At the r2SCAN+rVV10 level, the band of the antisymmetric deformation of CH3 bonded to S (2 modes per cell) at the reacting site after the step OH* + MeSO3H → O3SMe* + H2O on hydroxylated (-111) surface of monoclinic HfO2 with 2.3 terminal OH/nm² and 2.3 bridging OH/nm² (lateral cell size 1.3 nm²) (remark: such values missed their lab check in r2SCAN+rVV10; the product may have lower forms) shows a harmonic wave number of the lowest-energy mode in the band of 1442 cm⁻¹ and a harmonic wavenumber of the highest mode in the band of 1448 cm⁻¹. According to r2SCAN+rVV10, the band of the antisymmetric C-H stretch of CH3 bonded to N (the higher in wavenumber of 2 such; 2 modes per cell) at the reacting site before the step O-H* + O-SiMe2(NMe2)* → (O)2SiMe2* + HNMe2 (earlier: SiMe2(NMe2)2 binds at O-H and loses NMe2 as HNMe2) on hydroxylated α-Al2O3(0001) with a bridging OH density of 15.3 nm⁻² (lateral cell size 1.4 nm²) (remark: such values missed their lab check in r2SCAN+rVV10) has a harmonic wave number of the lowest-energy mode in the band of 3093 cm⁻¹ and a harmonic wavenumber of the highest mode in the band of 3111 cm⁻¹. According to r2SCAN+rVV10, the band of the scissor of CH2 bonded to C and Ru (mixed with the antisymmetric deformation of CH3 bonded to C; 2 modes per cell) at the reacting site after the step Ru(dmbd)(CO)3 → Ru(dmbd)(CO)2* + CO (dmbd = 2,3-dimethylbutadiene) on β-Si3N4(0001) with surface densities of 6.0 nm⁻² for NH2 and 6.0 nm⁻² for NH (lateral cell size 1.5 nm²) (remark: such values missed their lab check in r2SCAN+rVV10; the product may have lower forms) has a harmonic wave number of the lowest-energy mode in the band of 1483 cm⁻¹ and a harmonic wavenumber of the highest mode in the band of 1501 cm⁻¹. According to r2SCAN+rVV10, the band of the scissor of NH2 bonded to Hf and Si (mixed with the scissor of NH2 bonded to Si; 2 modes per cell) at the reacting site after the step N-H* + HfCl4 → N-HfCl3* + HCl on α-cristobalite SiO2(101) slab bearing 4.9 NH2 per square nanometer of surface (lateral cell size 1.6 nm²) (remark: such values missed their lab check in r2SCAN+rVV10; one of several forms of this termination; the product may have lower forms) has a harmonic wave number of the lowest-energy mode in the band of 1564 cm⁻¹ and a harmonic wavenumber of the highest mode in the band of 1568 cm⁻¹.